When KTlRuBr6 in P-31c is calculated with r²SCAN+rVV10, the K 3p PDOS per atom integrated over occupied states is 6.0, the normalized first moment of the occupied K 3p projected density of states about the VBM is -13.28 eV, the Tl 6s PDOS per atom integrated over occupied states is 1.5, the normalized first moment of the occupied Tl 6s projected density of states about the VBM is -5.48 eV, the Tl 6p PDOS per atom integrated over occupied states is 1.2 and the Ru 4d PDOS per atom integrated over occupied states is 6.9.